Computed values

- clean TiN (100) facet, reaction MoF6 → MoF6* (between the inhibitors) at a full inhibitor layer of aniline (bound by aniline → C6H6N* + ½ H2; 4.5 per nm²), 10 Pa gas pressure, 1.78 nm² cell: transition-state theory on r2SCAN+rVV10 (remark: not checked against measurements; from a constrained structure, not a true saddle; the adsorbed precursor is ionized, so this holds only at about one per cell; the top may be a constrained point on the way into the layer; with estimated vibrations) log10 of the net turnover frequency in s⁻¹ at 250 °C, neglecting competing reactions -3.8, log10 of the net turnover frequency in s⁻¹ at 400 °C, neglecting competing reactions -2.8, log10 of the net turnover frequency in s⁻¹ at 550 °C, neglecting competing reactions -2.1
- a-SiO₂ slab with 4.1 surface OH per nm², reaction Ru(dmbd)(CO)3 → Ru(dmbd)(CO)2* + CO (Ru(dmbd)(CO)3 = tricarbonyl(2,3-dimethylbutadiene)ruthenium) at a full inhibitor layer of acetic acid (bound by AcOH + OH* → C2H3O2* + H2O; 3.4 per nm²), less one molecule per cell,, 10 Pa gas pressure, 1.45 nm² cell: transition-state theory on optB88-vdW//r2SCAN+rVV10 (remark: not checked against measurements; one patch of a glass that a learned potential made; the slab has a lower form; with estimated vibrations) log10 of the net turnover frequency in s⁻¹ at 150 °C, neglecting competing reactions -11.8, log10 of the net turnover frequency in s⁻¹ at 250 °C, neglecting competing reactions -9.8, log10 of the net turnover frequency in s⁻¹ at 350 °C, neglecting competing reactions -8.5
- H-terminated Si(110) (one H per top-layer Si atom), reaction Si-H* + SnCl4 → Si-SnCl3* + HCl, 10 Pa gas pressure, 1.25 nm² cell: transition-state theory on rev-vdW-DF2//r2SCAN+rVV10 (remark: this method missed its lab check on sticking probabilities; with estimated vibrations) log10 of the net turnover frequency in s⁻¹ at 150 °C, neglecting competing reactions -16.5, log10 of the net turnover frequency in s⁻¹ at 250 °C, neglecting competing reactions -13.4, log10 of the net turnover frequency in s⁻¹ at 350 °C, neglecting competing reactions -11.2, log10 of the net turnover frequency in s⁻¹ at 450 °C, neglecting competing reactions -9.6
- bare W(110), reaction [CHO2]* + Hf(NMe2)4 → NMe2* + [CHO2]Hf(NMe2)3* (Hf(NMe2)4 = tetrakis(dimethylamido)hafnium) at a full inhibitor layer of HCOOH (bound by HCOOH → CHO2* + ½ H2; 7.4 per nm²), less one molecule per cell,, 1.48 nm² cell, gas at 10 Pa: transition-state theory on rev-vdW-DF2//r2SCAN+rVV10 (remark: not checked against measurements; an unconfirmed saddle; the product can fall back, so it assumes a further step that takes 1 s; with estimated vibrations) log10 of the net turnover frequency in s⁻¹ at 150 °C, neglecting competing reactions -21.6, log10 of the net turnover frequency in s⁻¹ at 250 °C, neglecting competing reactions -18.8, log10 of the net turnover frequency in s⁻¹ at 350 °C, neglecting competing reactions -17.6
- native oxide of tungsten, modeled as amorphous WO₃ with 4.1 OH per nm², reaction O-H* + Ru(C6H6)(chd) → O-Ru(chd)(C6H6·H)* (Ru(C6H6)(chd) = (benzene)(1,3-cyclohexadiene)ruthenium), 10 Pa gas pressure, 1.46 nm² cell: transition-state theory on optB88-vdW//r2SCAN+rVV10 (remark: r2SCAN+rVV10 missed its lab check on sticking probabilities; a lower path may exist; one patch of a glass that a learned potential made; the product can fall back, so it assumes a further step that takes 1 s; with estimated vibrations) log10 of the net turnover frequency in s⁻¹ at 150 °C, neglecting competing reactions -4.4, log10 of the net turnover frequency in s⁻¹ at 250 °C, neglecting competing reactions -6.6, log10 of the net turnover frequency in s⁻¹ at 350 °C, neglecting competing reactions -8.0, log10 of the net turnover frequency in s⁻¹ at 450 °C, neglecting competing reactions -9.0
- a-Ta₂O₅ slab with 4.7 surface OH per nm², reaction O-[C4H12NSi]* + Ru(EtCp)2 → O-Ru(EtCp)* + [C4H12NSi]EtCp (Ru(EtCp)2 = bis(ethylcyclopentadienyl)ruthenium) at a full inhibitor layer of bis(dimethylamino)dimethylsilane (bound by SiMe2(NMe2)2 + H* → SiC4H12N* + C2H7N; 3.1 per nm²), 10 Pa gas pressure, 1.27 nm² cell: transition-state theory on rev-vdW-DF2//r2SCAN+rVV10 (remark: not checked against measurements; from a constrained structure, not a true saddle; one patch of a glass that a learned potential made; the final products' energy is unknown; the slab has a lower form; with estimated vibrations) log10 of the net turnover frequency in s⁻¹ at 150 °C, neglecting competing reactions -66.2, log10 of the net turnover frequency in s⁻¹ at 250 °C, neglecting competing reactions -54.0, log10 of the net turnover frequency in s⁻¹ at 350 °C, neglecting competing reactions -45.7
- hydroxylated monoclinic ZrO2(-111), with 4.5 bridging OH per nm², reaction EtOH → OEt* + H* (by O-H scission; EtOH = ethanol), 1.33 nm² cell, gas at 10 Pa: transition-state theory on ωB97M-V//r2SCAN+rVV10 (remark: r2SCAN+rVV10 missed its lab check on sticking probabilities; a lower path may exist; includes a rearrangement of the surface; the product can fall back, so it assumes a further step that takes 1 s; with estimated vibrations) log10 of the net turnover frequency in s⁻¹ at 150 °C, neglecting competing reactions -4.6, log10 of the net turnover frequency in s⁻¹ at 250 °C, neglecting competing reactions -4.1, log10 of the net turnover frequency in s⁻¹ at 350 °C, neglecting competing reactions -5.3, log10 of the net turnover frequency in s⁻¹ at 450 °C, neglecting competing reactions -6.2
- native oxide of Co metal (wurtzite CoO(0001) model, 5.7 bridging OH groups per nm²), reaction [C5H7O2]* + MoCl5 → Cl* + [C5H7O2]MoCl4* at a full inhibitor layer of acetylacetone (enol) (bound by Hacac + OH* → C5H7O2* + H2O; 2.8 per nm²), 10 Pa gas pressure, 1.40 nm² cell: transition-state theory on HSE06-D3(BJ)//r2SCAN+rVV10 (remark: not checked against measurements; from a constrained structure, not a true saddle; its electronic state is in doubt; the product can fall back, so it assumes a further step that takes 1 s; with estimated vibrations) log10 of the net turnover frequency in s⁻¹ at 250 °C, neglecting competing reactions -25.7, log10 of the net turnover frequency in s⁻¹ at 400 °C, neglecting competing reactions -17.0, log10 of the net turnover frequency in s⁻¹ at 550 °C, neglecting competing reactions -13.0
- a-HfO₂ slab with 6.7 surface OH per nm², reaction O-H* + Hf(MeCp)2Me2 → O-Hf(MeCp)2Me* + CH4 (Hf(MeCp)2Me2 = dimethylbis(methylcyclopentadienyl)hafnium) at a full inhibitor layer of bis(dimethylamino)dimethylsilane (bound by SiMe2(NMe2)2 + H* → SiC4H12N* + C2H7N; 1.7 per nm²), 10 Pa gas pressure, 1.19 nm² cell: transition-state theory on optB88-vdW//r2SCAN+rVV10 (remark: not checked against measurements; crowded by its periodic images; one patch of a glass that a learned potential made; with estimated vibrations) log10 of the net turnover frequency in s⁻¹ at 150 °C, neglecting competing reactions -13.7, log10 of the net turnover frequency in s⁻¹ at 250 °C, neglecting competing reactions -11.7, log10 of the net turnover frequency in s⁻¹ at 350 °C, neglecting competing reactions -10.3
- bare Co(0001), reaction [C6H5N]H* + HfCl4 → [C6H5N]HfCl3* + HCl at a full inhibitor layer of aniline (bound by aniline → C6H6N* + ½ H2; 2.0 per nm²), 1.47 nm² cell, gas at 10 Pa: transition-state theory on optB88-vdW//r2SCAN+rVV10 (remark: not checked against measurements; from a constrained structure, not a true saddle; the separated products may be too high; the true top may be higher; with estimated vibrations) log10 of the net turnover frequency in s⁻¹ at 150 °C, neglecting competing reactions -1.6, log10 of the net turnover frequency in s⁻¹ at 250 °C, neglecting competing reactions 1.2, log10 of the net turnover frequency in s⁻¹ at 350 °C, neglecting competing reactions 3.1
- disordered RuO₂ layer on Ru(0001), with 3.8 OH per nm² (a model of ruthenium's native oxide), reaction [C2H3O2]* + Hf(NMe2)4 → NMe2* + [C2H3O2]Hf(NMe2)3* (Hf(NMe2)4 = tetrakis(dimethylamido)hafnium) at a full inhibitor layer of acetic acid (bound by AcOH + OH* → C2H3O2* + H2O; 3.8 per nm²), 10 Pa gas pressure, 1.57 nm² cell: transition-state theory on r2SCAN+rVV10 (remark: not checked against measurements; from a constrained structure, not a true saddle; one patch of a glass that a learned potential made; other bonds change too; the product can fall back, so it assumes a further step that takes 1 s; with estimated vibrations) log10 of the net turnover frequency in s⁻¹ at 150 °C, neglecting competing reactions 0.4, log10 of the net turnover frequency in s⁻¹ at 250 °C, neglecting competing reactions -3.1, log10 of the net turnover frequency in s⁻¹ at 350 °C, neglecting competing reactions -5.6
- a-Al₂O₃ slab with 7.2 surface OH per nm², reaction O-H* + AlMe2(OiPr) → O-AlMe(OiPr)* + CH4 (AlMe2(OiPr) = isopropoxodimethylaluminium) at a full inhibitor layer of acetic acid (bound by AcOH + OH* → C2H3O2* + H2O; 5.4 per nm²), less one molecule per cell,, 10 Pa gas pressure, 1.11 nm² cell: transition-state theory on optB88-vdW//r2SCAN+rVV10 (remark: not checked against measurements; one patch of a glass that a learned potential made; the reference layer relaxed to a lower form; the slab has a lower form; with estimated vibrations) log10 of the net turnover frequency in s⁻¹ at 150 °C, neglecting competing reactions -4.6, log10 of the net turnover frequency in s⁻¹ at 250 °C, neglecting competing reactions -2.4, log10 of the net turnover frequency in s⁻¹ at 350 °C, neglecting competing reactions -2.6
- amorphous Si₃N₄ with surface densities of 4.3 NH₂ and 4.3 NH per nm², reaction N-H* + HfCl4 → N-HfCl3* + HCl at a full inhibitor layer of CF3COOH (bound by CF3COOH + NH2* → C2O2F3* + NH3; 3.4 per nm²), less one molecule per cell,, 10 Pa gas pressure, 1.16 nm² cell: transition-state theory on optB88-vdW//r2SCAN+rVV10 (remark: not checked against measurements; its edge-sharing tetrahedra may be unusually reactive; one patch of a glass that a learned potential made; the slab has a lower form; with estimated vibrations) log10 of the net turnover frequency in s⁻¹ at 150 °C, neglecting competing reactions 1.0, log10 of the net turnover frequency in s⁻¹ at 250 °C, neglecting competing reactions 0.6, log10 of the net turnover frequency in s⁻¹ at 350 °C, neglecting competing reactions 0.3
- amorphous Si2N2O with 1.7 NH2, 3.4 OH and 3.4 NH per nm², reaction O-[C3H9Si]* + HfCl4 → O-HfCl3* + [C3H9Si]Cl at a full inhibitor layer of (dimethylamino)trimethylsilane (bound by SiMe3(NMe2) + H* → SiC3H9* + C2H7N; 2.5 per nm²), less one molecule per cell,, 1.18 nm² cell, gas at 10 Pa: transition-state theory on optB88-vdW//r2SCAN+rVV10 (remark: not checked against measurements; its edge-sharing tetrahedra may be unusually reactive; one patch of a glass that a learned potential made; the slab has a lower form; with estimated vibrations) log10 of the net turnover frequency in s⁻¹ at 150 °C, neglecting competing reactions -8.5, log10 of the net turnover frequency in s⁻¹ at 250 °C, neglecting competing reactions -7.2, log10 of the net turnover frequency in s⁻¹ at 350 °C, neglecting competing reactions -6.2
- amorphous TiO2 with 4.1 OH per nm², reaction [C5H7O2]* + HfCl4 → Cl* + [C5H7O2]HfCl3* at a full inhibitor layer of acetylacetone (enol) (bound by Hacac + OH* → C5H7O2* + H2O; 2.0 per nm²), less one molecule per cell,, 1.46 nm² cell, gas at 10 Pa: transition-state theory on r2SCAN+rVV10 (remark: not checked against measurements; from a constrained structure, not a true saddle; one patch of a glass that a learned potential made; the product can fall back, so it assumes a further step that takes 1 s; with estimated vibrations) log10 of the net turnover frequency in s⁻¹ at 150 °C, neglecting competing reactions -5.9, log10 of the net turnover frequency in s⁻¹ at 250 °C, neglecting competing reactions -4.7, log10 of the net turnover frequency in s⁻¹ at 350 °C, neglecting competing reactions -4.4
- clean (110) facet of Mo, reaction C4H9S* → C4H9* + S* at a full inhibitor layer of butanethiol (bound by BuSH → C4H9S* + ½ H2; 5.9 per nm²), surface cell area 1.54 nm²: transition-state theory on rev-vdW-DF2//r2SCAN+rVV10 (remark: r2SCAN+rVV10 missed its lab check on layers' densities and losses; a structure isn't fully relaxed; the loss may only thin the layer; the product can fall back, so it assumes a further step that takes 1 s; the products may lie far above their lowest places) log10 of the net turnover frequency in s⁻¹ at 150 °C, neglecting competing reactions 0.1, log10 of the net turnover frequency in s⁻¹ at 250 °C, neglecting competing reactions 0.1, log10 of the net turnover frequency in s⁻¹ at 350 °C, neglecting competing reactions 0.1, log10 of the net turnover frequency in s⁻¹ at 450 °C, neglecting competing reactions 0.1
- clean (111) facet of Pt, reaction [C5H14NSi]* + MoO2Cl2 → Cl* + [C5H14NSi]MoO2Cl* at a full inhibitor layer of (dimethylamino)trimethylsilane (bound by SiMe3(NMe2) → SiC5H14N* + ½ H2; 1.8 per nm²), 10 Pa gas pressure, 1.67 nm² cell: transition-state theory on r2SCAN+rVV10 (remark: not checked against measurements; from a constrained structure, not a true saddle; the product can fall back, so it assumes a further step that takes 1 s; the top may be a constrained point on the way into the layer; with estimated vibrations) log10 of the net turnover frequency in s⁻¹ at 250 °C, neglecting competing reactions -4.1, log10 of the net turnover frequency in s⁻¹ at 400 °C, neglecting competing reactions -6.1, log10 of the net turnover frequency in s⁻¹ at 550 °C, neglecting competing reactions -7.3
- clean (111) facet of Cu, reaction HfCp(NMe2)3 → C11H22HfN3* + H* (by C-H scission; HfCp(NMe2)3 = (cyclopentadienyl)tris(dimethylamido)hafnium) at a full inhibitor layer of acetic acid (bound by AcOH → C2H3O2* + ½ H2; 6.7 per nm²), 10 Pa gas pressure, 1.48 nm² cell: transition-state theory on rev-vdW-DF2//r2SCAN+rVV10 (remark: not checked against measurements; a product has no bond to the surface, and might desorb; assumes that the H is carried off; the inhibitors move aside, over an unknown barrier; with estimated vibrations) log10 of the net turnover frequency in s⁻¹ at 150 °C, neglecting competing reactions -25.1, log10 of the net turnover frequency in s⁻¹ at 250 °C, neglecting competing reactions -20.8, log10 of the net turnover frequency in s⁻¹ at 350 °C, neglecting competing reactions -17.9